RPBE ΔSCF on r2SCAN+rVV10 geometries run on Cu(111) (clean surface), Mg atom (bonded to 4 C, and to 4 Cu of the surface) of intact adsorbed MgCp2, adsorbed at an areal density of 1.14/nm² (remark: not checked against measurements; partly dissociated, with a bond stretched by over 18%; at best metastable, as a reacted form is lower) finished: core-level Mg 2p3/2 binding-energy shift (relative to Mg bonded to 10 C in gaseous MgCp2, after adding the adsorbate-free surface's work function) = -1.90 eV
PBEsol ΔSCF on r2SCAN+rVV10 geometries run on Ir(111)-(2×2)-O (θ = 1/4, fcc sites), Mg atom (bonded to 6 C, and to O and Ir of the surface) of intact adsorbed MgCp2, adsorbed at an areal density of 0.98/nm² (remark: not checked against measurements; partly dissociated, with a bond stretched by over 18%) finished: core-level Mg 2p3/2 binding-energy shift (relative to Mg bonded to 10 C in gaseous MgCp2, after adding the adsorbate-free surface's work function) = -0.26 eV
HSE06 ΔSCF on r2SCAN+rVV10 geometries run on clean AlN(101̄0) surface, Mg atom (bonded to 4 C, and to 2 N and Al of the surface) of intact adsorbed MgCp2, adsorbed at an areal density of 1.08/nm² (remark: not checked against measurements; partly dissociated, with a bond stretched by over 18%) finished: core-level Mg 2p3/2 binding-energy shift (relative to Mg bonded to 10 C in gaseous MgCp2) = -0.79 eV
PBEsol ΔSCF on r2SCAN+rVV10 geometries run on α-cristobalite SiO2(101) with 4.9 single silanols per nm², Mg atom (in C6H18HfMgN3O; bonded to O and N, and to 2 O of the surface) of the adsorbed product of the step Mg-O-H* + Hf(NMe2)4 → Mg-O-Hf(NMe2)3* + HNMe2 (earlier: MgCp2 binds at O-H and loses Cp as CpH, then H2O replaces the grafted group's Cp with OH, releasing CpH), coverage 0.61 per nm² (remark: not checked against measurements; the product may have lower forms) finished: core-level Mg 2p3/2 binding-energy shift (relative to Mg bonded to 10 C in gaseous MgCp2) = -0.94 eV
r2SCAN ΔSCF on r2SCAN+rVV10 geometries run on amorphous InGaZnO4 with 6.9 OH per nm², Mg atom (in HMgO; bonded to O, and to 3 O of the surface) of the adsorbed product of the step O-Mg(C5H5)* + H2O → O-Mg(OH)* + CpH (earlier: MgCp2 binds at O-H and loses Cp as CpH), coverage 0.86 per nm² (remark: not checked against measurements; one small patch, and a learned potential made the glass; the surface is metastable, as it has a lower form; the product may have lower forms) finished: core-level Mg 2p3/2 binding-energy shift (relative to Mg bonded to 10 C in gaseous MgCp2) = -0.98 eV, initial-state part of the Mg 2p3/2 shift (relative to Mg bonded to 10 C in gaseous MgCp2) = -0.53 eV, final-state (screening) part of the Mg 2p3/2 shift (relative to Mg bonded to 10 C in gaseous MgCp2) = -0.45 eV
r2SCAN ΔSCF on r2SCAN+rVV10 geometries run on NH₂/NH-terminated a-Si₃N₄ (4.3 NH₂ nm⁻², 4.3 NH nm⁻²), Mg atom (bonded to 6 C, and to 2 N of the surface) of intact adsorbed MgCp2, adsorbed at an areal density of 0.86/nm² (remark: not checked against measurements; one small patch, and a learned potential made the glass; the surface is metastable, as it has a lower form; partly dissociated, with a bond stretched by over 18%) finished: core-level Mg 2p3/2 binding-energy shift (relative to Mg bonded to 10 C in gaseous MgCp2) = -2.42 eV, initial-state part of the Mg 2p3/2 shift (relative to Mg bonded to 10 C in gaseous MgCp2) = -1.35 eV, final-state (screening) part of the Mg 2p3/2 shift (relative to Mg bonded to 10 C in gaseous MgCp2) = -1.07 eV
RPBE ΔSCF on r2SCAN+rVV10 geometries run on bare NiSi(010), in the setting Pnma, whose b is the shortest axis, Mg atom (in C5H5Mg; bonded to 5 C, and to 2 Ni of the surface) of reacted MgCp2 (split into C5H5Mg (on Ni) and C5H5 (on Ni and Si)), coverage 0.89 per nm² (remark: not checked against measurements; the thin slab distorts; the surface is metastable, as it has a lower form; other products may be lower) finished: core-level Mg 2p3/2 binding-energy shift (relative to Mg bonded to 10 C in gaseous MgCp2, after adding the adsorbate-free surface's work function) = -1.90 eV
r2SCAN ΔSCF on r2SCAN+rVV10 geometries run on MgO with a hydroxylated (111) face carrying bridging OH at an areal density of 13.1 nm⁻², surface Mg atom (bonded to 5 O, and to N of the adsorbate; 1.1 Å below the adsorbate-free surface's top heavy atom; one of 3 alike) beside the adsorbed product of the step OH* + aniline → NHPh* + H2O, adsorbed at an areal density of 1.09/nm² (remark: the product may have lower forms) finished: binding energy offset of the magnesium 2p3/2 photoemission peak from the substrate's own peak = 0.12 eV, initial-state contribution to the Mg 2p3/2 core-level shift relative to the substrate peak = 0.16 eV, core-hole screening contribution to the Mg 2p3/2 BE shift relative to the substrate signal = -0.04 eV
r2SCAN ΔSCF on r2SCAN+rVV10 geometries run on bare Si(100) p(2×2) surface with tilted dimers, Mg atom (bonded to 4 C, and to 2 Si of the surface) of intact adsorbed MgCp2, adsorbed at an areal density of 0.85/nm² (remark: not checked against measurements; partly dissociated, with a bond stretched by over 18%) finished: core-level Mg 2p3/2 binding-energy shift (relative to Mg bonded to 10 C in gaseous MgCp2) = -0.53 eV, initial-state part of the Mg 2p3/2 shift (relative to Mg bonded to 10 C in gaseous MgCp2) = 1.97 eV, final-state (screening) part of the Mg 2p3/2 shift (relative to Mg bonded to 10 C in gaseous MgCp2) = -2.50 eV
r2SCAN ΔSCF on r2SCAN+rVV10 geometries run on bare NiAl(110), Mg atom (bonded to 5 C, and to 2 Ni and Al of the surface) of intact adsorbed MgCp2, coverage 1.08 per nm² (remark: not checked against measurements; partly dissociated, with a bond stretched by over 18%) finished: core-level Mg 2p3/2 binding-energy shift (relative to Mg bonded to 10 C in gaseous MgCp2, after adding the adsorbate-free surface's work function) = -1.42 eV, initial-state part of the Mg 2p3/2 shift (relative to Mg bonded to 10 C in gaseous MgCp2, after adding the adsorbate-free surface's work function) = 1.08 eV, final-state (screening) part of the Mg 2p3/2 shift (relative to Mg bonded to 10 C in gaseous MgCp2, after adding the adsorbate-free surface's work function) = -2.50 eV